1. amorphous Al2O3 surface bearing 7.2 OH groups per nm², reaction OH* + tBuCOOH → O2CtBu* + H2O (tBuCOOH = pivalic acid), A = 1.11 nm², P = 10 Pa: transition-state theory on r2SCAN+rVV10 (remark: this method missed its lab check on sticking probabilities; includes a surface proton's move; one patch of a glass that a learned potential made; the slab has a lower form; with estimated vibrations) base-10 logarithm of the Arrhenius A factor for reaction from the adsorbed precursor state in s⁻¹ at 250 °C 12.8, log10(k/s⁻¹) from the adsorbed state at 250 °C 9.0
2. methylated amorphous SiO2 (a model of SiOCH), with 2.8 Si-CH3 and 1.4 OH per nm², reaction [C2H3O2]* + Hf(NMe2)4 → NMe2* + [C2H3O2]Hf(NMe2)3 (Hf(NMe2)4 = tetrakis(dimethylamido)hafnium) at a full inhibitor layer of acetic acid (bound by AcOH + OH* → C2H3O2* + H2O; 0.7 per nm²), 1.45 nm² cell, gas at 10 Pa: transition-state theory on r2SCAN+rVV10 (remark: not checked against measurements; a higher saddle may lie on the way; an unconfirmed saddle; one patch of a glass that a learned potential made; the slab may have a lower form; with estimated vibrations) base-10 logarithm of the Arrhenius A factor for reaction from the adsorbed precursor state in s⁻¹ at 250 °C 9.9, log10(k/s⁻¹) from the adsorbed state at 250 °C -0.3
3. bare TiN(100), reaction [C4H9S]* + RuCp2 → C5H5* + [C4H9S]Ru(C5H5) (RuCp2 = bis(cyclopentadienyl)ruthenium) at a full inhibitor layer of butanethiol (bound by BuSH → C4H9S* + ½ H2; 5.6 per nm²), less one molecule per cell,, 1.78 nm² cell, gas at 10 Pa: transition-state theory on r2SCAN+rVV10 (remark: not checked against measurements; from a constrained structure, not a true saddle; the reference layer relaxed to a lower form; with estimated vibrations) base-10 logarithm of the Arrhenius A factor for reaction from the adsorbed precursor state in s⁻¹ at 250 °C 12.8, log10(k/s⁻¹) from the adsorbed state at 250 °C -30.5
4. Si(100)-(2×1):Cl with one Cl per dimer atom, reaction GeH4 → GeH3* + H* (opening one of the surface's Si-Si bonds), A = 1.18 nm², P = 10 Pa: transition-state theory on r2SCAN+rVV10 (remark: this method missed its lab check on sticking probabilities; an approximate top, which may be no true saddle) base-10 logarithm of the Arrhenius A factor for reaction from the adsorbed precursor state in s⁻¹ at 250 °C 11.3, log10(k/s⁻¹) from the adsorbed state at 250 °C -8.8
5. clean Ru(0001) surface, reaction [CHO2]* + Hf(NMe2)4 → NMe2* + [CHO2]Hf(NMe2)3* (Hf(NMe2)4 = tetrakis(dimethylamido)hafnium) at a full inhibitor layer of HCOOH (bound by HCOOH → CHO2* + ½ H2; 7.6 per nm²), less one molecule per cell,, A = 1.57 nm², P = 10 Pa: transition-state theory on r2SCAN+rVV10 (remark: not checked against measurements; from a constrained structure, not a true saddle; with estimated vibrations) base-10 logarithm of the Arrhenius A factor for reaction from the adsorbed precursor state in s⁻¹ at 250 °C 8.6, log10(k/s⁻¹) from the adsorbed state at 250 °C -3.8
6. amorphous Si3N4, surface groups: 4.3 NH2/nm² + 4.3 NH/nm², reaction [CHO2]* + Ru(tmm)(CO)3 → [CHO2]Ru(tmm)(CO)2* + CO (Ru(tmm)(CO)3 = tricarbonyl(trimethylenemethane)ruthenium) at a full inhibitor layer of HCOOH (bound by HCOOH + NH2* → CHO2* + NH3; 4.3 per nm²), A = 1.16 nm², P = 10 Pa: transition-state theory on r2SCAN+rVV10 (remark: not checked against measurements; an unconfirmed saddle; its edge-sharing tetrahedra may be unusually reactive; one patch of a glass that a learned potential made; the slab has a lower form; with estimated vibrations) base-10 logarithm of the Arrhenius A factor for reaction from the adsorbed precursor state in s⁻¹ at 250 °C 13.5, log10(k/s⁻¹) from the adsorbed state at 250 °C -4.2
7. bare W(110), reaction Hf(NMe2)4 → Hf(NMe2)3* + NMe2* (Hf(NMe2)4 = tetrakis(dimethylamido)hafnium) at a full inhibitor layer of acetic acid (bound by AcOH → C2H3O2* + ½ H2; 7.4 per nm²), less one molecule per cell,, 1.48 nm² cell, gas at 10 Pa: transition-state theory on r2SCAN+rVV10 (remark: not checked against measurements; from a constrained structure, not a true saddle; the inhibitors move aside, over an unknown barrier; with estimated vibrations) base-10 logarithm of the Arrhenius A factor for reaction from the adsorbed precursor state in s⁻¹ at 250 °C 8.2, log10(k/s⁻¹) from the adsorbed state at 250 °C -26.5
8. bare Cu(111), reaction Hf(NMe2)4 → C8H23HfN4* + H* (by C-H scission; Hf(NMe2)4 = tetrakis(dimethylamido)hafnium) at a full inhibitor layer of butylamine (bound by BuNH2 → C4H10N* + ½ H2; 6.1 per nm²), less one molecule per cell,, 1.48 nm² cell, gas at 10 Pa: transition-state theory on r2SCAN+rVV10 (remark: not checked against measurements; with estimated vibrations) base-10 logarithm of the Arrhenius A factor for reaction from the adsorbed precursor state in s⁻¹ at 250 °C 9.9, log10(k/s⁻¹) from the adsorbed state at 250 °C -15.1